First-principles data

crystal	symmetry	case	method	onset energy of strong light absorption (abs. coeff. 10/μm) [eV]	reflectivity at 589 nm [%]	589 nm refractive index	extinction coefficient at 589 nm	193 nm refractive index
Y2TaNbO8	I-4	periodic 1/1 multilayer	r²SCAN	4.816	13.96	2.193	0.000	2.422